Simulation summary

## B1 CdO, +0.8% uniaxial strain along [110]
PBE results
softest optical mode frequency at q = 0 (negative if unstable): 224.6 cm-1

## MgLi₇ (P6̄m2), +1.6% biaxial strain in the (0001) plane
PBEsol results
remark: doubtful: the k-mesh, or the interpolation on it, may be too coarse
strain energy: 1.405 meV per atom
half-trace of the in-plane stress tensor (compression negative): 0.546 GPa